ZrO2 with the monoclinic P21/c structure and 12.5% cationic substitution by Ti, stress-free, one quasi-random Zr28Ti4O64 cell
functional: r²SCAN+rVV10
remark: not checked against measurements
energy relative to the polar orthorhombic Pca2_1 phase: -38.7 meV per formula unit

the gas-phase dissociation ZnCp2⁻ (rearranged) → ZnCp + Cp⁻
functional: ωB97M-V//ωB97X-D3(BJ)
remark: not checked against measurements
energy of dissociation at 0 K: 1.15 eV

bismuth grain boundary diffusion in fcc copper at the Σ9 (221)[1-10] symmetric tilt GB
functional: RPBE
remark: the same calculation in r2SCAN missed its lab check
diffusion activation energy along [1-10], including any defect formation: 0.95 eV

CH2CO* on Si-terminated CoSi2(111)
functional: detailed balance with unit sticking on RPBE//rev-vdW-DF2
remark: the same calculation in rev-vdW-DF2 missed its lab check on binding energies
desorption rate constant at 200 °C, log10(k/s⁻¹): 9.3
desorption rate constant at 300 °C, log10(k/s⁻¹): 10.8
desorption rate constant at 400 °C, log10(k/s⁻¹): 11.9

the reaction cyclo[CH(O)CHCHCHCHCH]* → cyclo[CCHCH(O)CHCHCH]* + H* on Rh(211)
functional: rev-vdW-DF2
remark: this method missed its lab check
forward activation barrier from the adsorbed reactant: 0.88 eV

wurtzite zinc(II) oxide (P6_3mc, No. 186), substitutional Y impurity at the Zn site (Y_{Zn}), charge +1, no free-carrier scattering, 1e20 defects/cm³, averaged over directions
functional: r²SCAN + T-matrix and Boltzmann transport
remark: this method missed its lab check on dopants that give free carriers; the defect's scattering is probably a little low
lattice thermal conductivity (T = 300 K, boundary mean free path Λb = 20 nm): 9.56 W/m-K
lattice thermal conductivity (T = 300 K, boundary mean free path Λb = 100 nm): 16.8 W/m-K
lattice thermal conductivity (T = 300 K, boundary mean free path Λb = 1000 nm): 24.2 W/m-K

cubic Al2Sc (Fd-3m, No. 227), vacancy-mediated Al self-diffusion jump, 2.67 Å jump with fractional vector 0, 0.25, 0.25
functional: PBEsol
remark: not checked against measurements
saddle-point energy relative to the initial state: 0.47 eV

the reaction SiCl3N(C(CH3)(NCH3))(CH3)* → SiCl2N(C(CH3)(NCH3))(CH3)* + Cl* on Si-terminated NiSi2(111)
functional: harmonic transition-state theory on RPBE//rev-vdW-DF2
remark: the saddle is mainly another motion than the bond's breaking
lg(k_rev/s⁻¹) at 300 °C, site-normalised, unit coverages: -1.3
log₁₀ of the surface reaction probability per collision from the gas phase at 300 °C: -19.4

conversion of H2O and SiH(GeH3)(SiH3)2 to SiH(OH)(SiH3)2 and GeH4 in an aqueous medium, undissociated molecules at 1 mol/L in pure water, no explicit solvent
functional: DLPNO-CCSD(T)/CBS//B3LYP-D4 plus ωB97M-V/SMD solvation
remark: checked against only a few measurements
free-energy change ΔG from reactants to products at 25 °C: -39.2 kJ mol⁻¹

tetragonal (P42/nmc) Hf0.5Zr0.5O2 with Sn on 6.25% of the cation sites, clamped to the polar phase's (111) plane at 0% biaxial strain, in its own lowest orientation, one quasi-random Hf15Zr15Sn2O64 cell
functional: r²SCAN+rVV10
average Bader charge of Sn: 2.59 e
average Bader charge of Hf: 2.74 e
average Bader charge of Zr: 2.70 e
average Bader charge of O: -1.35 e

HfZrO4 (Pc), W on Hf's site, an ordered alloy, in its lowest form at each charge
functional: HSE06
remark: not checked against measurements
V_rel (q = +2, EF = VBM): -3.8 Å³
relaxation volume in charge state +2 with the Fermi level at the conduction band minimum: -0.3 Å³
slope of defect formation energy vs. (001) biaxial tensile strain, charge state +2, Fermi level at VBM: 49 meV/%
slope of defect formation energy vs. tensile strain, uniaxial stress along [100], charge +2, Fermi level at the valence band edge: -47 meV/%

amorphous SiO2 film surface with an areal OH density of 4.1/nm², reaction O-[C3H9Si]* + Ru(acac)2(CO)2 → O-Ru(acac)(CO)2* + [C3H9Si]acac (Ru(acac)2(CO)2 = bis(acetylacetonato)dicarbonylruthenium) at a full inhibitor layer of (dimethylamino)trimethylsilane (bound by SiMe3(NMe2) + H* → SiC3H9* + C2H7N; 2.8 per nm²), 1.45 nm² cell, gas at 10 Pa
functional: transition-state theory on optB88-vdW//r²SCAN+rVV10
remark: not checked against measurements; from a constrained structure, not a true saddle; one patch of a glass that a learned potential made; the slab has a lower form; with estimated vibrations
log10[k(250 °C)/s⁻¹] for the adsorbed precursor state reacting: -27.0

bare Pt(111), reaction Ru(tmm)(CO)3 → C7H5O3Ru* + H* (by C-H scission; Ru(tmm)(CO)3 = tricarbonyl(trimethylenemethane)ruthenium) at a full inhibitor layer of aniline (bound by aniline → aniline*; 1.8 per nm²), 1.67 nm² cell
functional: r²SCAN+rVV10
remark: the inhibitors move aside, over an unknown barrier
d(C–H) of the reacting pair at the TS: 1.54 Å
d(H–Pt) of the reacting pair at the TS: 1.60 Å
d(C–Pt) of the reacting pair at the TS: 3.10 Å

the reaction Al(N(CH3)2)3Cl* → Al(N(CH3)2)2Cl* + N(CH3)2* on Al/Rh-terminated RhAl(110)
functional: RPBE//rev-vdW-DF2
remark: the barrier may be too low, as DFT didn't follow the whole path
forward activation barrier from the adsorbed reactant: 0.81 eV

Ni2Ga3 (P-3m1)
functional: r2SCAN
lattice parameter along the a axis: 4.020 Å
cell parameter along the c axis: 4.852 Å
observed: a = 4.06, c = 4.9 Å (D5_13 type)

the aqueous cleavage of the Ge-O bond of GeCl3-OGeH3 (a cluster model of GeO2) by water, 3 further explicit waters, in pure water, associative path
functional: r²SCAN-D4/SMD//B3LYP-D4
remark: this method missed its lab check; the vibrations don't confirm a saddle
activation free energy at 25 °C (largest rise from the reactants or any earlier minimum): 37.0 kJ mol⁻¹
log10 of the per-bond transition state theory rate in s⁻¹ at 25 °C in pure H2O: 6.3